First-principles data

When a C atom (in C4H10Ga; bonded to 3 H and C; one of 2 alike) of the adsorbed product of the step N-H* + GaEt3 → N-GaEt2* + C2H6 on β-Si₃N₄(0001) termination carrying 6.0 NH₂ + 6.0 NH per nm² (coverage 0.67 per nm²) is calculated with HSE06 ΔSCF on r2SCAN+rVV10 geometries (remark: not checked against measurements; the product may have lower forms), the C 1s BE shift from TEGa vapor (reference atom: C bonded to 3 H and C) is -1.69 eV.
We ran r2SCAN ΔSCF on the carbon-carbon pair (Cᵢ–Cᵢ) in carbon (C) (Fd3̄m) (charge 0, atom: C with 4 C at 1.56 to 1.62 Å, 2.4 Å from the defect) (remark: such values missed their lab check) and found that its change in carbon 1s binding energy from its perfect-crystal value is 0.20 eV, its initial-state component of the carbon 1s XPS chemical shift, referenced to the defect-free host is 0.40 eV and its final-state relaxation contribution to the C 1s BE shift from the perfect-lattice value is -0.20 eV.